PBE+D3(BJ) gives Mo2W2S5Se3 (space group No. 6) (uniaxial strain ε = +2.4% along [100]) an average volume per atom of 18.6 Å^3/atom.
PBEsol predicts that AlB2N3 (space group No. 186) has an average volume per atom of 7.4 Å^3/atom.